DFT results

According to OFR2, C40 VSi2 (remark: doubtful: it includes the strain energy of another functional's geometry) has a formation energy of -0.4 eV/atom. As measured, it has a formation enthalpy of -122 kJ/mol (298 K, Knudsen effusion mass spectrometry).

At the r2SCAN+D3(BJ)-ATM level, Rb4IrO4 [I4/m] (remark: not the ground state; doubtful: it includes the strain energy of another functional's geometry) shows a formation energy of -1.4 eV/atom.

According to DFT-r2SCAN, Rb2NiBr4Cl2 [I4/mmm] has a formation energy of -1.3 eV/atom.

At the vdW-DF-C09 level, W4Mo4Cr [Fmmm] (remark: doubtful: it includes the strain energy of another functional's geometry) shows a formation energy of 0.0 eV/atom.

At the DFT-r2SCAN level, K2PtTeSe [C2/m] shows a formation energy of -1.0 eV/atom.

According to DFT-PBEsol, Ru3RhCo5 [Fmm2] has a formation energy of 0.1 eV/atom.

According to MACE-MPA-0 (machine-learned potential), CoNi3Ag2Al6 [I4mm] has a formation energy of -0.4 eV/atom.

At the DFT-PBEsol level, Cd3Hg2S3Se2 [C2] shows a formation energy of -0.4 eV/atom.